DFT results

According to DFT (r2SCAN), B1 RbH has a polycrystalline Poisson's ratio ν (Hill average) of 0.210, a v$_{L}$ (polycrystal) of 2.994 km s⁻¹, a polycrystalline transverse sound velocity of 1.813 km s⁻¹ and a θ$_{D}$^el of 198.8 K.

According to DFT-PBEsol, Cs$_{2}$LiAlCl$_{6}$ (space group Fm$\bar{3}$m) has a polycrystalline Poisson's ratio ν (Hill average) of 0.280, a v$_{L}$ (polycrystal) of 3.528 km s⁻¹, a polycrystalline transverse sound velocity of 1.950 km s⁻¹ and a θ$_{D}$^el of 221.8 K.

At the DFT-PBEsol level, La2RhAu (space group Amm2) shows a polycrystalline Poisson's ratio ν (Hill average) of 0.373, a v$_{L}$ (polycrystal) of 3.358 km s⁻¹, a polycrystalline transverse sound velocity of 1.510 km s⁻¹ and a θ$_{D}$^el of 174.2 K.

At the DFT-PBEsol level, Mo2IrNi (space group Pmmm) shows a polycrystalline Poisson's ratio ν (Hill average) of 0.295, a v$_{L}$ (polycrystal) of 6.033 km s⁻¹, a polycrystalline transverse sound velocity of 3.254 km s⁻¹ and a θ$_{D}$^el of 451.7 K.

According to DFT-PBEsol, La3AlC (space group Pm-3m) has a polycrystalline Poisson's ratio ν (Hill average) of 0.255, a v$_{L}$ (polycrystal) of 4.356 km s⁻¹, a polycrystalline transverse sound velocity of 2.499 km s⁻¹ and a θ$_{D}$^el of 275.4 K.

According to DFT-PBEsol, V$_{2}$Cu$_{3}$Pd$_{3}$ (space group C222) (remark: not the ground state) has a polycrystalline Poisson's ratio ν (Hill average) of 0.324, a v$_{L}$ (polycrystal) of 5.550 km s⁻¹, a polycrystalline transverse sound velocity of 2.834 km s⁻¹ and a θ$_{D}$^el of 402.2 K.

According to DFT-PBEsol, VCo$_{2}$ (space group Immm) has a polycrystalline Poisson's ratio ν (Hill average) of 0.326, a v$_{L}$ (polycrystal) of 6.555 km s⁻¹, a polycrystalline transverse sound velocity of 3.330 km s⁻¹ and a θ$_{D}$^el of 501.4 K.

At the DFT-PBEsol level, Cr$_{2}$TiNbHf$_{2}$N$_{6}$ (space group C2) shows a polycrystalline Poisson's ratio ν (Hill average) of 0.295, a v$_{L}$ (polycrystal) of 6.806 km s⁻¹, a polycrystalline transverse sound velocity of 3.668 km s⁻¹ and a θ$_{D}$^el of 564.9 K.

According to DFT-PBEsol, MgLaNiSi$_{2}$ (space group I$\bar{4}$m2) has a polycrystalline Poisson's ratio ν (Hill average) of 0.236, a v$_{L}$ (polycrystal) of 5.993 km s⁻¹, a polycrystalline transverse sound velocity of 3.524 km s⁻¹ and a θ$_{D}$^el of 444.4 K.

According to DFT-PBEsol, TiCu (space group Pmma) has a polycrystalline Poisson's ratio ν (Hill average) of 0.347, a v$_{L}$ (polycrystal) of 5.515 km s⁻¹, a polycrystalline transverse sound velocity of 2.671 km s⁻¹ and a θ$_{D}$^el of 373.8 K. Measurements on Cu0.5Ti0.5 (alloy, amorphous) find a Debye temperature of 326 K (calorimetric, melt-spun ribbon, from low-temperature T^3 term, pulse calorimetry). Measurements on TiCu (amorphous) find a Poisson's ratio of 0.36 (293 K).

According to DFT-PBEsol, HfMoGe$_{2}$ (space group Imm2) has a polycrystalline Poisson's ratio ν (Hill average) of 0.392, a v$_{L}$ (polycrystal) of 4.473 km s⁻¹, a polycrystalline transverse sound velocity of 1.889 km s⁻¹ and a θ$_{D}$^el of 243.6 K.

According to DFT (LDA), In$_{3}$BN$_{4}$ (space group P$\bar{4}$3m) has a polycrystalline Poisson's ratio ν (Hill average) of 0.301, a v$_{L}$ (polycrystal) of 6.488 km s⁻¹, a polycrystalline transverse sound velocity of 3.461 km s⁻¹ and a θ$_{D}$^el of 499.7 K.

According to DFT-PBEsol, zinc-blende GaSb (space group F$\bar{4}$3m) (at 1 GPa) has a polycrystalline Poisson's ratio ν (Hill average) of 0.262, a v$_{L}$ (polycrystal) of 4.203 km s⁻¹, a polycrystalline transverse sound velocity of 2.388 km s⁻¹ and a θ$_{D}$^el of 260.3 K. In experiments on GaSb (F-43m) at ambient pressure, the longitudinal speed of sound is 4.26 km/s (298 K), the transverse speed of sound is 2.52 km/s and the Debye temperature is 265 K (bulk value). In experiments on GaSb (zincblende, F-43m) at ambient pressure, the Poisson's ratio is 0.31.

At the DFT-PBEsol level, ZrMoSi$_{2}$ (space group Pmm2) shows a polycrystalline Poisson's ratio ν (Hill average) of 0.324, a v$_{L}$ (polycrystal) of 6.236 km s⁻¹, a polycrystalline transverse sound velocity of 3.183 km s⁻¹ and a θ$_{D}$^el of 420.9 K.

According to DFT-PBEsol, LaRhGa (space group Amm2) has a polycrystalline Poisson's ratio ν (Hill average) of 0.356, a v$_{L}$ (polycrystal) of 4.008 km s⁻¹, a polycrystalline transverse sound velocity of 1.897 km s⁻¹ and a θ$_{D}$^el of 227.4 K.

According to AM05, Cs$_{2}$KIrBr$_{6}$ (space group Fm$\bar{3}$m) has a polycrystalline Poisson's ratio ν (Hill average) of 0.306, a v$_{L}$ (polycrystal) of 2.244 km s⁻¹, a polycrystalline transverse sound velocity of 1.186 km s⁻¹ and a θ$_{D}$^el of 119.7 K.